Computed values

| crystal | symmetry | case | theory | result | experiment |
|---|---|---|---|---|---|
| SrMgAgBi | No. 216 | - | DFT-r2SCAN | softest optical mode frequency at q = 0 (negative if unstable) 56.18 cm⁻¹ | - |
| CaInSiH | No. 156 | - | DFT-HSE06 | softest optical mode frequency at q = 0 (negative if unstable) 124.8 cm⁻¹ | - |
| CaGe | No. 63 | - | MACE-MPA-0 (machine-learned potential) | softest optical mode frequency at q = 0 (negative if unstable) 78.99 cm⁻¹ | - |
| HfNb2Mo3 | Cmmm | - | DFT-r2SCAN | softest optical mode frequency at q = 0 (negative if unstable) 112.6 cm⁻¹ | - |
| MgAs2O6 | No. 12 | - | r²SCAN+D3(BJ) | softest optical mode frequency at q = 0 (negative if unstable) 100.4 cm⁻¹; mean clamped-ion dielectric constant 3.218; n_avg (long-wavelength limit, mean over directions) 1.794 | - |
| IrSnTe | No. 14 | - | SevenNet-0+D3(BJ) (machine-learned potential) | softest optical mode frequency at q = 0 (negative if unstable) 44.09 cm⁻¹ | - |
| Ta3Cr | P4/mmm | +2% biaxial strain in the (100) plane | DFT-HSE06 | softest optical mode frequency at q = 0 (negative if unstable) 68.23 cm⁻¹ | - |
| TiCr5 | No. 12 | in the TiV5 lattice | DFT-PBEsol | softest optical mode frequency at q = 0 (negative if unstable) 165.8 cm⁻¹ | - |
| ordered Hf0.5Zr0.5Rh2 | No. 216 | - | DFT-HSE06 | softest optical mode frequency at q = 0 (negative if unstable) -109.9 cm⁻¹ | - |
| MgHgC4N4S4 | No. 82 | - | DFT-PBEsol | softest optical mode frequency at q = 0 (negative if unstable) 35.09 cm⁻¹; mean clamped-ion dielectric constant 3.286; n_avg (long-wavelength limit, mean over directions) 1.813; birefringence (n_e − n_o) -0.143 | - |
| r-boron nitride | - | -1% uniaxial strain parallel to [11-20] | rev-vdW-DF2 | softest optical mode frequency at q = 0 (negative if unstable) 739.0 cm⁻¹; lattice thermal conductivity (κ_xx + κ_yy + κ_zz)/3 at 300 K 191.7 W/mK; lattice thermal conductivity κ_⊥ (normal to c) at 300 K 284.3 W/mK; isotropic average of the lattice thermal conductivity tensor at 300 K in the absence of isotopic disorder 240.7 W/mK | unstrained BN (hexagonal, P63/mmc): thermal conductivity = 390 W/(m K) (in the basal plane, 298 K, bulk); unstrained BN (phase not stated): thermal conductivity = 60 W/(m K) (ceramic, 298 to 373 K) |
| Zr2MoS6 | No. 12 | - | rVV10 | softest optical mode frequency at q = 0 (negative if unstable) 62.03 cm⁻¹ | - |
| AlPS3Se | No. 1 | -0.8% biaxial strain parallel to (001) | DFT-PBEsol | softest optical mode frequency at q = 0 (negative if unstable) 76.62 cm⁻¹; mean clamped-ion dielectric constant 5.931; n_avg (long-wavelength limit, mean over directions) 2.435 | - |
| GeGaAsTe | No. 156 | - | rev-vdW-DF2 | softest optical mode frequency at q = 0 (negative if unstable) 50.21 cm⁻¹ | - |
| SrNb2Pt2 | No. 139 | - | DFT-PBEsol | softest optical mode frequency at q = 0 (negative if unstable) 55.13 cm⁻¹ | - |
| HfS2 | Pnma | - | HISS | softest optical mode frequency at q = 0 (negative if unstable) 41.14 cm⁻¹ | - |